DFT results

With DFT-r2SCAN, we obtain for NdPdGa [Pnma] an electrical resistivity along the a axis at 300 K of 67 μΩ·cm, a 300 K resistivity in the b direction of 60 μΩ·cm and a ρc(300 K) of 96 μΩ·cm.

With r2SCAN+rVV10, we obtain for olivine-type Ca2GeS4 (at 300 K) a frequency at 50% cumulative lattice thermal conductivity of 46 1/cm and a frequency at 90% cumulative lattice thermal conductivity of 122 1/cm.

Calculations on Nd2WO6 [P212121] (at 300 K) with DFT-r2SCAN yield a κL along a in a single 100 nm grain of 2.0 W/m·K, a b-axis lattice thermal conductivity of a single 100 nm grain of 2.0 W/m·K and a lattice thermal conductivity along the c axis within a single 100 nm grain of 2.0 W/m·K.

Calculations on NbOCl3 [P-421m] with DFT-HSE06 yield a high-frequency dielectric constant of 3.67, an index of refraction (n) of 1.91, a double refraction of 0.058, a reflectivity below the band gap of 0.098 and an electronic part of the polarisability (αel) of 12.8 Å³ per formula unit.

With r2SCAN and PBEsol+U, we obtain for ZnAlCrS4 [Imma] a static k value of 12.

With DFT-r2SCAN, we obtain for CdZn3O4 [Pmn21] a spontaneous polarization of 79.2 μC cm⁻², a switching energy barrier ΔE (upper limit) of 66.3 meV per atom, a polar double-well depth (upper bound) of 66.3 meV per atom, an ideal polarisation reversal field (upper limit) of 20.1 MV/cm and an energy difference ΔE (non-polar reference minus polar structure) of 66.3 meV per atom.

With r2SCAN+rVV10, we obtain for FeTaTe3 [P21/m] (at 300 K) a frequency at 50% cumulative lattice thermal conductivity of 35 1/cm and a frequency at 90% cumulative lattice thermal conductivity of 74 1/cm.

Calculations on Cu2BeSnTe4 [I-4] with HSE06 + SOC yield an undoped thermopower at 300 K with ∇T along a of -167 μV K⁻¹, an undoped thermopower at 600 K with ∇T along a of -112 μV K⁻¹, an undoped thermopower at 900 K with ∇T along a of -69 μV K⁻¹, an undoped thermopower at 300 K with ∇T along c of -193 μV K⁻¹, an undoped thermopower at 600 K with ∇T along c of -54 μV K⁻¹ and an undoped thermopower at 900 K with ∇T along c of 8 μV K⁻¹.